DFT results

formula, symmetry, system, method, result
Al7GaN8, "Cm, no. 8", "Y_Al, an ordered alloy, on the 2a site with 4 N neighbours at a mean 1.90 Å", DD-RSH-CAM, "r_min(Y–N), charge state q = +1 2.13 Å; yttrium displacement from the lattice site in the +1 charge state 0.15 Å; r_min(Y–N), charge state q = 0 2.15 Å; yttrium displacement from the lattice site in the 0 charge state 0.06 Å"
h-BN, P63/mmc, Y on B's site, r²SCAN+rVV10, "r_min(Y–N), charge state q = +1 2.10 Å; yttrium displacement from the lattice site in the +1 charge state 1.25 Å; r_min(Y–N), charge state q = 0 2.08 Å; yttrium displacement from the lattice site in the 0 charge state 1.07 Å; r_min(Y–N), charge state q = -1 2.11 Å; yttrium displacement from the lattice site in the -1 charge state 1.16 Å"